Calculated properties

When Ru₂NiAl₃(110) surface in No. 123 (4.2 Å thick film) is calculated with DFT-PBEsol, the work function Φ is 4.81 eV.
We ran optB88-vdW on a (100) film of Co3PtPd2 (about 11 Å thick (on the ordered crystal's own axes), with Ir for the outermost Pd) and found that its work function Φ is 5.11 eV.